amorphous HfO2 surface bearing 6.7 OH groups per nm², HfCl4 adsorbed on a full inhibitor layer of pivalic acid (bound by tBuCOOH + OH* → C5H9O2* + H2O; 3.3 per nm²), surface cell area 1.19 nm²
functional: r2SCAN+rVV10
remark: not checked against measurements; it binds more strongly between the inhibitors; one patch of a glass that a learned potential made
molecular E_ads, negative for exothermic adsorption: -0.46 eV

clean (100)-oriented TiN surface, reaction Ru(tmm)(CO)3 → Ru(tmm)(CO)2* + CO* (Ru(tmm)(CO)3 = tricarbonyl(trimethylenemethane)ruthenium) at a full inhibitor layer of 1,3-diisopropylimidazol-2-ylidene (bound by IiPr → C9H15N2* + ½ H2; 1.7 per nm²), lateral cell area 1.78 nm², under 10 Pa of gas
functional: transition-state theory on rev-vdW-DF2//r2SCAN+rVV10
remark: not checked against measurements; from a constrained structure, not a true saddle; its electronic state is in doubt; with estimated vibrations
Arrhenius activation energy referenced to the adsorbed state at 250 °C: 1.20 eV
decadic logarithm of the rate coefficient in s⁻¹ for reaction out of the adsorbed state at 250 °C: 1.5
base-10 logarithm of the reverse rate coefficient in s⁻¹ at 250 °C: 7.8
log10 of the site-normalized forward reaction rate in s⁻¹ at 250 °C, treating the reaction as irreversible: -7.2